DFT results

crystal & space group & functional & result \\
\hline
CaSn2GeTe4 & P2/m & r2SCAN+rVV10 & stiffness coefficient c$_{11}$ 83.3 GPa; stiffness coefficient c$_{12}$ 20.0 GPa; stiffness coefficient c$_{13}$ 36.3 GPa; stiffness coefficient c$_{22}$ 84.7 GPa; stiffness coefficient c$_{23}$ 34.6 GPa; stiffness coefficient c$_{33}$ 71.3 GPa \\
Ag1 Al4 Pd3 Sr2 & P$\bar{4}$m2, #115 & DFT-r2SCAN & stiffness coefficient c$_{11}$ 117 GPa; stiffness coefficient c$_{12}$ 49.6 GPa; stiffness coefficient c$_{13}$ 75.3 GPa; stiffness coefficient c$_{33}$ 95.5 GPa; stiffness coefficient c$_{44}$ 29.3 GPa; stiffness coefficient c$_{66}$ 14.3 GPa \\
RhPt3Al4 & R3 & DFT-r2SCAN & stiffness coefficient c$_{15}$ -0.1 GPa \\
C$_{13}$H$_{15}$AlN$_{2}$ & P$\bar{1}$, #2 & r2SCAN+rVV10 & stiffness coefficient c$_{11}$ 16.3 GPa; stiffness coefficient c$_{12}$ 7.0 GPa; stiffness coefficient c$_{13}$ 6.6 GPa; stiffness coefficient c$_{22}$ 22.8 GPa; stiffness coefficient c$_{23}$ 7.5 GPa; stiffness coefficient c$_{33}$ 24.0 GPa \\
SrAuGe2 & Cmcm & DFT-r2SCAN & stiffness coefficient c$_{11}$ 81.1 GPa; stiffness coefficient c$_{12}$ 42.7 GPa; stiffness coefficient c$_{13}$ 49.5 GPa; stiffness coefficient c$_{22}$ 114 GPa; stiffness coefficient c$_{23}$ 76.7 GPa; stiffness coefficient c$_{33}$ 77.7 GPa \\
As1 Rh6 Sb3 Sr1 & P$\bar{6}$m2, #187 & DFT-r2SCAN & stiffness coefficient c$_{11}$ 243 GPa; stiffness coefficient c$_{12}$ 116 GPa; stiffness coefficient c$_{13}$ 125 GPa; stiffness coefficient c$_{33}$ 227 GPa; stiffness coefficient c$_{44}$ 69.2 GPa \\
C1 Ru2 Y2 Zn2 & C2/m, #12 & DFT-r2SCAN & stiffness coefficient c$_{11}$ 220 GPa; stiffness coefficient c$_{12}$ 103 GPa; stiffness coefficient c$_{13}$ 64.0 GPa; stiffness coefficient c$_{22}$ 161 GPa; stiffness coefficient c$_{23}$ 96.6 GPa; stiffness coefficient c$_{33}$ 157 GPa \\
Fe2 Hf1 Pd9 & P4/mmm, #123 & DFT-r2SCAN & stiffness coefficient c$_{11}$ 250 GPa; stiffness coefficient c$_{12}$ 156 GPa; stiffness coefficient c$_{13}$ 156 GPa; stiffness coefficient c$_{33}$ 248 GPa; stiffness coefficient c$_{44}$ 104 GPa; stiffness coefficient c$_{66}$ 101 GPa \\